Formula & Case & Method & Remark & Binding energy (positive if bound) relative to interstitial H 7.0 Å into the 4H-SiC, Fermi level at the CBM of 4H-SiC [eV] \\
\hline
Si-site P complexed with H in the vicinity of the interface between SiO2 and basal-plane 4H-SiC & 0.8 Å into the 4H-SiC from interface 1, the Si face, (0001), of 4H-SiC against SiO2 & HSE06 & one site in one model; its depth differs with its charge; not checked against measurements & 1.04 \\